BaTeSe in No. 9 / r2SCAN+rVV10 / heat of formation -1.5 eV/atom
Ni₁₁CuSn₂Te₂Se₂ in No. 99 / r2SCAN meta-GGA / heat of formation -0.2 eV/atom
LuSnF₇ in No. 14 / r2SCAN meta-GGA / heat of formation -3.5 eV/atom
NaMg₂AlTe₄ in No. 7 / r2SCAN+rVV10 / heat of formation -0.9 eV/atom
V4Pd2C3 in C2/m / DFT-LDA / heat of formation -0.5 eV/atom
KB4CN3 in P-6m2 / r2SCAN meta-GGA / heat of formation -1.0 eV/atom
Sr2YRuO6 in P21/c / r2SCAN meta-GGA / heat of formation -2.7 eV/atom
Hf₃Pd₆In in No. 123 / r2SCAN meta-GGA / heat of formation -0.8 eV/atom